Formula	Space group	Functional	Remark	Magnetic moment [μB/atom]
Bi2InRh3	P6/mmm, No. 191	r2SCAN+rVV10	-	0.0
Lu6PtGe2Si8	Pmm2	DFT-r2SCAN	-	0.0
CdCuGeLiS4	I-4, No. 82	DFT-r2SCAN	-	0.0
Ge2Ru2Y	I4/mmm, No. 139	DFT-r2SCAN	-	0.0
C6Sc6Sn2W3	P-31m, No. 162	DFT-r2SCAN	-	0.0
KN12Si6W3	P-62m, No. 189	DFT-r2SCAN	-	0.0
RbB4CN3	C2/c	DFT-r2SCAN	-	0.0
O4SiW	Cmcm, No. 63	r2SCAN+U	-	0.0
AcO	R-3m, No. 166	r2SCAN+rVV10	the magnetic order is undecided	0.2
SeSiTh	I4/mmm, No. 139	DFT-r2SCAN	-	0.0
Se16TcThTi2Zr4	C2/m, No. 12	r2SCAN+rVV10	the magnetic order is undecided	0.1
Ga2S3	P-3m1, No. 164	r2SCAN+rVV10	-	0.0
AlB2-type B2Y	-	DFT-r2SCAN	-	0.0
Cd3HgSe3Te	R3m, No. 160	r2SCAN+rVV10	-	0.0
BaCaCs2H6	Fm-3m, No. 225	DFT-r2SCAN	-	0.0
AlBa2O5Y	P21/m, No. 11	DFT-r2SCAN	-	0.0
CsCa2SmCu8Si6As2	P4/mmm	DFT-r2SCAN	4f moments left out	0.0
BC7Na	P1, No. 1	DFT-r2SCAN	-	0.0
Zr2TaPbC2	P63/mmc	DFT-r2SCAN	-	0.0
Li5Mn3N3	P-62m	DFT-r2SCAN	-	0.0
Ba12Mg2ZrAs8Se4	P2	r2SCAN+rVV10	-	0.0
Al9Co10Mn	P1, No. 1	DFT-r2SCAN	-	0.0
CuGe8Sc15Se32	C2/m, No. 12	r2SCAN+rVV10	-	0.0
NbW3Mo2	Imma	DFT-r2SCAN	-	0.0